## α-SiO2(0001) (quartz) with 9.7 geminal Si–OH groups per nm², N atom (in C11H25HfN3; bonded to H, 2 C and Hf; donating an H bond to O; N-C 1.47 to 1.48 Å, N-Hf 2.31 Å) of reacted HfCp(NMe2)3 (turned into C11H25HfN3 (with H2 from the slab, on O)), surface coverage 0.70 nm⁻²
HSE06 ΔSCF on r2SCAN+rVV10 geometries results
remark: not checked against measurements; other products may be lower
N 1s CLS referenced to N bonded to 2 C and Hf in free CpHf(NMe2)3, average of 3 like atoms: 2.58 eV

## hydroxylated (-111) face of monoclinic-phase HfO2 bearing 2.3 terminal and 2.3 bridging OH groups per square nanometer, N atom (in C12H30N4W; bonded to C and W) of reacted W(NtBu)2(NMe2)2 (turned into C12H31N4OW (with OH from the slab, on Hf and O)), surface coverage 0.57 nm⁻²
HSE06 ΔSCF on r2SCAN+rVV10 geometries results
remark: not checked against measurements; other products may be lower
core-level N 1s binding-energy shift (relative to N bonded to C and W in gaseous W(NtBu)2(NMe2)2): 0.46 eV

## AlN(10-10) with 1 ML of NH2 on Al and 1 ML of H on N (1 ML = one per top-layer atom of that element), N atom (in C6H18N3Sn; bonded to 2 C and Sn; one of 2 alike) of the adsorbed product of the step N-H* + Sn(NMe2)4 → N-Sn(NMe2)3* + HNMe2, surface coverage 1.08 nm⁻²
r2SCAN ΔSCF on r2SCAN+rVV10 geometries results
remark: not checked against measurements; the product may have lower forms
shift in N 1s binding energy from that of N bonded to 2 C and Sn in tetrakis(dimethylamido)tin(IV) vapour: -2.05 eV
initial-state contribution to the N 1s core-level shift relative to N bonded to 2 C and Sn in gas-phase Sn(NMe2)4: -1.20 eV
final-state contribution to the N 1s core-level shift vs. N bonded to 2 C and Sn in gas-phase Sn(NMe2)4: -0.85 eV

## (0001) face of beta-Si3N4 bearing 6.0 NH2 and 6.0 NH species per square nanometre, N atom (in C2H7NSi; bonded to 2 C and Si) of the adsorbed product of the step N-SiH(NMe2)2* + H → N-SiH(NMe2)* + HNMe2 (earlier: SiH(NMe2)3 binds at N-H and loses NMe2 as HNMe2), surface coverage 0.67 nm⁻²
r2SCAN ΔSCF on r2SCAN+rVV10 geometries results
remark: not checked against measurements; the product may have lower forms
EB(N 1s) − EB(N 1s, N bonded to 2 C and Si in gas-phase SiH(NMe2)3): -1.00 eV
N 1s core-electron binding-energy shift excluding final-state relaxation, relative to N coordinated by 2 C and Si in gas-phase SiH(NMe₂)₃: 0.13 eV
ΔEFS, final-state part of the N 1s CLS referenced to N bound to 2 C and Si in gaseous HSi(NMe2)3: -1.13 eV

## hydroxylated m-ZrO2(-111) at a bridging OH coverage of 4.5 nm⁻², N atom (in C4H13N2Si; bonded to 2 C and Si) of the adsorbed product of the step O-H* + SiH(NMe2)3 → O-SiH(NMe2)2* + HNMe2, surface coverage 0.75 nm⁻²
HSE06 ΔSCF on r2SCAN+rVV10 geometries results
remark: not checked against measurements; the product may have lower forms
EB(N 1s) − EB(N 1s, N bonded to 2 C and Si in gas-phase SiH(NMe2)3): -0.18 eV